DFT results

monoclinic HfO2 (P2_1/c), Hf-site Nb adjacent to O-site C (Nb_Hf–C_O), charge -1, on the O site with 4 Hf at 2.14 to 2.25 Å, atom: Nb with 1 C at 1.92 Å and 6 O at 2.03 to 2.28 Å, part of the defect
functional: PBEsol ΔSCF on r2SCAN geometries
remark: such values missed their lab check, which had only other elements
core-level Nb 3d binding-energy shift (relative to Nb on Hf's site at charge +1): -2.21 eV

2H-WS2 (P6_3/mmc), S monovacancy adjacent to W-site Nb (V_S–Nb_W), 2H polytype, at the measured lattice, charge -1, atom: Nb with 5 S at 2.42 to 2.44 Å and 2 W at 3.05 Å, part of the defect
functional: r2SCAN ΔSCF
remark: such values missed their lab check, which had only other elements
core-level Nb 3d binding-energy shift (relative to Nb on W's site at charge -1): 0.05 eV
initial-state part of the Nb 3d shift (relative to Nb on W's site at charge -1): 0.11 eV
final-state (screening) part of the Nb 3d shift (relative to Nb on W's site at charge -1): -0.06 eV